First-principles data

Calculations on interstitial Ag in monoclinic HfO2 (P21/c) (charge 0, spin 1/2, about C1 symmetry, nucleus: O with 3 Hf at 2.15 to 2.16 Å and 1 Ag at 2.18 Å, 2.18 Å from the atom with the most spin) with HSE06 (remark: this charge is never the stable one; the sign means little, as η is near 1) yield a quadrupole coupling eQVzz/h of ¹⁷O of 1.54 MHz and a field-gradient asymmetry η of 0.97. With r2SCAN on HSE06 geometries, we obtain for Ti on Mg's site next to a vacancy of Mg in MgO (Fm-3m) (charge +2, spin 1, about C2v symmetry, nucleus: O with 6 Mg at 2.08 to 2.14 Å, 2.95 Å from the atom with the most spin, mean of 4 alike) (remark: HSE06, which gave the structure, may spread the hole too far) a quadrupole coupling eQVzz/h of ¹⁷O of -0.72 MHz and a net spin on the atom (in its Voronoi cell) of 0.035 electrons. Calculations on C on O's site next to Mg on Zr's site in monoclinic ZrO2 (P21/c) (charge -1, spin 1/2, on the O site with 3 Zr at a mean 2.09 Å, about C1 symmetry, nucleus: O with 1 C at 1.40 Å, 1 Mg at 2.05 Å and 2 Zr at 2.12 to 2.53 Å, 1.4 Å from the atom with the most spin) with r2SCAN on HSE06 geometries (remark: this charge is never the stable one) yield a quadrupole coupling eQVzz/h of ¹⁷O of -6.33 MHz and a net spin on the atom (in its Voronoi cell) of 0.130 electrons. With r2SCAN on HSE06 geometries, we obtain for a defect pair of the oxygen vacancy and a lanthanum-on-hafnium substitution in HfSiO4 (hafnium silicate) (No. 141) (charge 0, spin 1/2, about Cs symmetry, nucleus: O with 1 Si at 1.61 Å, 1 Hf at 2.16 Å and 1 La at 2.31 Å, 5.65 Å from the atom with the most spin) (remark: this charge is never the stable one) a quadrupole coupling eQVzz/h of ¹⁷O of -2.72 MHz and a net spin on the atom (in its Voronoi cell) of 0.005 electrons.